First-principles data

Calculations on Cs3K3Bi2 in P3m1 with hybrid DFT (HSE06) yield a calculated smallest direct gap of 0.510 eV.